DFT results

## monoclinic ZrO2, point defect Ge_Zr
r2SCAN with HSE06 band edges results
remark: further charges may be stable
transition level above valence band (+2/0): 0.82 eV
transition level below conduction band (+2/0): 4.38 eV
transition level above valence band (0/-2): 3.73 eV
transition level below conduction band (0/-2): 1.47 eV

## brannerite-type V2MgO6, point defect Cl_O, Wyckoff 4i, at 0.35 0 0.89 in direct coordinates
HSE06 results
transition level above valence band (+1/0): 2.33 eV
transition level below conduction band (+1/0): 1.83 eV